Computed values

1. Ti2N (P42/mnm), dissolved Bi, rich limits set by the pure elements or spontaneous vacancies, ignoring other compounds: PBEsol on r2SCAN geometries (remark: the same calculation in r2SCAN missed its lab check; this route is in doubt) equilibrium activation energy for diffusion by the Ti vacancy mechanism, relative to its most stable site (Ti-rich limit) 4.34 eV, Q (V_Ti mechanism, equilibrium, N-rich, from the most stable site) 2.14 eV